monoclinic HfO2(-111) hydroxylated to 2.3 bridged and 2.3 terminal OH groups/nm², surface Hf atom (bonded to 6 O, and to O of the adsorbate; 1.6 Å below the adsorbate-free surface's top heavy atom) beside the adsorbed product of the step O-H* + Ir(acac)3 → O-Ir(acac)2* + Hacac, coverage 0.76 × 10¹⁴ cm⁻² / HSE06 ΔSCF on r2SCAN+rVV10 geometries (remark: its lab check passed, but had no case like this; its calibration, in a metal, may not carry over; the product may have lower forms; less sure for a transition metal in a compound) / Hf 4f7/2 BE (vs. E_vac of the adsorbate-free surface, one-point calibration to experiment) 21.49 eV